Calculated properties

When an O atom (bonded to 2 Ga; to 1 In and 3 Ga without the defect; 2.39 Å from the defect) at an O vacancy (charge 0; the missing O was bonded to 2 In and 2 Ga; nearest metals Ga at 1.7 Å, In at 1.8 Å, In at 2.4 Å, Ga at 2.5 Å and In at 3.3 Å) in low-density amorphous InGaZnO₄ (5.53 g/cm³) is calculated with r²SCAN (remark: not checked against measurements; a learned potential made the glass; with the core hole its sign may differ), the initial-state O 1s binding energy relative to the average for oxygen in the defect-free film is -0.11 eV and the initial-state ΔBE(O 1s) vs. the same atom without the defect is -0.25 eV.